Simulation summary

compound  space group  case  method  remark  result
RhTeBr  -  neutral tellurium vacancy in a sheet, 36-site supercell  DFT (PBEsol)  doubtful  work function 5.59 eV
La2Zn3GaGe4  C222  K substituting for La, 1 in 6  DFT (PBEsol)  -  density of states within about 0.4 eV of the Fermi level 0.306 states/eV per atom
WRh(110) surface  P4/mmm, no. 123  t_film = 5.8 Å  DFT (r2SCAN)  -  density of states within about 0.2 eV of the Fermi level 0.979 states/eV per atom
Al2SiS  I-42d, no. 122  -  DFT (PBEsol)  -  elastic Debye temperature 463.5 K
RbH4VO2F4  C2/c, no. 15  neutral hydrogen self-interstitial, 24-site supercell  WC  -  net spin moment of the cell 5 μB; largest spin moment on one atom 2.316 μB
ordered ZrS0.5Se1.5  Pmn2_1, no. 31  two-dimensional structure, 2-layer-thick film  DFT (LDA)  -  calculated smallest direct gap 0.442 eV
CuTa2O6  P-1  (100) surface, 3.6 Å film  HSEsol  not the ground state  largest spin moment on one atom 0.755 μB
Cd7SSe2Te4  Cm, no. 8  substitutional manganese on the cadmium site (site 4 of 7), 1-in-14 replacement  hybrid DFT (HSE06)  -  calculated widest gap near the Fermi level 1.327 eV; calculated gap between filled and empty levels 1.327 eV; net spin moment of the cell 5 μB; largest spin moment on one atom 4.505 μB
ordered InP0.2As0.8(100) surface  I4/mmm, no. 139  t_film = 6.0 Å  hybrid DFT (HSE06)  -  density of states within about 0.2 eV of the Fermi level 0.531 states/eV per atom
AuO(001) surface  C2/c, no. 15  t_film = 7.7 Å  DFT (r2SCAN)  -  density of states within about 0.2 eV of the Fermi level 0.738 states/eV per atom
CdZnSSe(010) surface  Pm, no. 6  t_film = 18.1 Å  DFT (r2SCAN)  -  mean distance to the nearest neighbour 2.405 Å; distance between the film's outermost nuclei 16.53 Å; shortest distance between two atoms 2.254 Å
TiPdCuIn  F-43m, no. 216  -  DFT (LDA)  doubtful: it includes the strain energy of another functional's geometry  formation energy -0.37 eV per atom